Simulation summary

When MoOF₄* → MoOF₃* + F* on Mo(110) already carrying 10.7 × 10¹⁴ O adatoms/cm² (A = 1.12 nm²) is calculated with optB88-vdW//rev-vdW-DF2 (remark: the same calculation in rev-vdW-DF2 missed its lab check on clean surfaces' barriers; the layer has a lower arrangement that the search missed; the layer rearranges into a higher form than its reference, and a lower one may exist), the energy of the transition state relative to the gas-phase reactant is -1.30 eV and the energy of the transition state less that on the clean surface, both relative to the gas is 2.23 eV.